Computed values

DFT (r2SCAN) predicts that bcc Mo Σ5 (310)[001] symmetrical tilt grain boundary with Pt impurity (most stable interstitial site that displaces no host atom, one solute atom per 0.78 nm²) (remark: this method missed its lab check) has an energy of the segregated solute minus that of the solute on a substitutional site in bulk Mo of 0.83 eV.